Calculations on Pd2Ni2Zn3 (space group R-3m) with PBEsol+DMFT yield a max. long-lived d moment (PM state) of 0.151 μB, a largest instantaneous d-electron local moment of 0.941 μB and a m*/m_band of 1.468. Calculations on the H_i^{0} defect in Ti3AuAl2 (space group P4/mmm) (24-atom cell) with HSE06 yield a density of electronic states g(E) within roughly 0.4 eV on either side of the Fermi level of 0.593 states/eV per atom. With PBEsol, we obtain for Nb3Ni (space group Pm-3n) an average volume per atom of 15.9 Å^3/atom. With LDA, we obtain for BeHg2Te3(1 0 0) (space group Cmc21) (13.1 Å film) (remark: doubtful: it includes the strain energy of another functional's geometry) a surface energy per unit area of 0.30 J/m². With r²SCAN, we obtain for K9Ba9Sb8Te (space group R3m) (far pair) a lattice parameter a of 15.66 angstrom, a cell parameter along the c axis of 31.30 angstrom and a d_min(Te–Te) of 9.039 angstrom. Calculations on Zn substituting for Cd (site 3 of 3) in CuCd6InO8 (space group P-42m) (1 in 12) with PET-OMat-S (machine-learned potential) yield an energy of substitution of -0.84 eV. With rev-vdW-DF2, we obtain for Pt9Sn2Bi (space group P4/mmm) a density of electronic states g(E) within roughly 0.4 eV on either side of the Fermi level of 0.514 states/eV per atom. With LDA, we obtain for the O_F defect in Rb2CaZnF6 (space group Fm-3m) (1 in 24) a net spin magnetic moment per cell of 1 μB and a largest local magnetic moment (spin contribution) of 0.855 μB.